Calculated properties

chalcopyrite As2GeMg / r2SCAN+rVV10 / average electron effective mass 0.12 m_0
HfHgSe4Tl2 (space group C2/c) / r²SCAN / average electron effective mass 0.58 m_0